Calculated properties

Hf₈C₃N₂ (space group #12), (221) face by r²SCAN → r2SCAN molecular adsorption energy of H₂ -0.22 eV
Th₂Si₃ (space group #191), (0001) face by r²SCAN → r2SCAN molecular adsorption energy of H₂ -0.06 eV
LaNi₃Ge₂ (space group #194), (101̄4) face by r²SCAN → r2SCAN molecular adsorption energy of H₂ -0.38 eV
Y2Ir3Ge5 (space group Ibam), (010) surface by r²SCAN → r2SCAN molecular adsorption energy of H₂ -0.25 eV